Simulation summary

We ran r2SCAN+U on MgCoFe4O8 (R3m) and found that its magnitude of e²qQ/h at the Co site is 1.09 MHz and its maximum cobalt nuclear quadrupole resonance (NQR) frequency is 0.234 MHz.
We ran r2SCAN+U on SrNi2Ti2O7 (Fmm2) and found that its maximum integrated spin magnetization within an atomic sphere is 1.65 μB and its total energy of the lowest non-AM ordering minus that of the lowest AM ordering is -65 meV per magnetic atom.